{"compound": "ordered In0.25Al0.75P", "space_group": "P-43m, #215", "system": "In-site Sr, atomically ordered alloy", "method": "HSE", "distance between Sr and its nearest neighbor P in the -1 charge state [Å]": 2.77, "off-center displacement of Sr (charge state -1) [Å]": 0.04}